First-principles data

When a W substitutional on Mo in FeMoTi6 (space group I4/mmm, tetragonal) (1/4 substitution) is calculated with r²SCAN+SOC, the density of states within about 0.4 eV of the Fermi level is 1.307 states/eV per atom.
We ran HISS on a Hg substitutional on In in InZn3Ca2 (space group Cm, monoclinic) (1/4 substitution) and found that its density of states within about 0.4 eV of the Fermi level is 0.384 states/eV per atom.
We ran r²SCAN+rVV10 on Pt7Rh2La3 (space group C2/m, monoclinic) and found that its density of states within about 0.4 eV of the Fermi level is 0.685 states/eV per atom.
We ran r2SCAN on the neutral B vacancy (site 3 of 3) in RuUB4 (space group Cmmm, orthorhombic) (24 atoms per supercell) and found that its density of states within about 0.4 eV of the Fermi level is 0.831 states/eV per atom.
We ran MGGAC on the neutral Pd vacancy (next to 2 Mg, 8 Pd and 2 Pt) in Pd8Pt3Mg2 (space group P-1, triclinic) (26 atoms per supercell) and found that its density of states within about 0.4 eV of the Fermi level is 0.953 states/eV per atom.
We ran HSE06 on TcCaBa2O6 (space group I4/m, tetragonal) and found that its density of states within about 0.4 eV of the Fermi level is 0.469 states/eV per atom.
When a Ga substitutional on Zn (site 1 of 2) in Zn4Zr5Sc (space group P4/mmm, tetragonal) (1/16 substitution) is calculated with GAM, the density of states within about 0.4 eV of the Fermi level is 0.796 states/eV per atom.
We ran LDA on Al4CuNi2 (space group Cm, monoclinic) and found that its density of states within about 0.4 eV of the Fermi level is 0.420 states/eV per atom.
When neutral antisite Zn on the Mg sublattice (next to 7 Mg, 1 Y and 6 Zn) in Zn5YMg7 (space group Cm, monoclinic) (26 atoms per supercell) is calculated with rev-vdW-DF2, the density of states within about 0.4 eV of the Fermi level is 0.317 states/eV per atom.
We ran PBEsol on a neutral Al vacancy (next to 6 Al and 6 Cu) in NiCu2Al2 (space group R3m) (35-atom cell) and found that its density of states within about 0.4 eV of the Fermi level is 0.475 states/eV per atom.
When the neutral Mo vacancy (site 5 of 5) in Mo11W (space group Immm, orthorhombic) (24 atoms per supercell) is calculated with TPSS, the density of states within about 0.4 eV of the Fermi level is 0.683 states/eV per atom.
When a Ti substitutional on Sc (8-fold site) in NiSc3C4 (space group Immm, orthorhombic) (1/12 substitution) is calculated with HSE12s, the density of states within about 0.4 eV of the Fermi level is 0.186 states/eV per atom.
When a neutral Zn vacancy in Pd6ZnBi (space group P4/mmm) (32-atom cell) is calculated with HSE06, the density of states within about 0.4 eV of the Fermi level is 0.549 states/eV per atom.
We ran HISS on Y4CSeS2 (space group P2/m, monoclinic) and found that its density of states within about 0.4 eV of the Fermi level is 0.230 states/eV per atom.
We ran HISS on a neutral Fe vacancy in Fe2Co5Si (space group Pbam) (32-atom cell) and found that its density of states within about 0.4 eV of the Fermi level is 0.229 states/eV per atom, its spin polarisation near the Fermi level is -0.64 %, its net spin moment of the cell is 56.19 μB and its largest spin moment on one atom is 3.372 μB.
We ran PBEsol on Au3SrSi2 (space group P-1, triclinic) and found that its density of states within about 0.4 eV of the Fermi level is 0.374 states/eV per atom.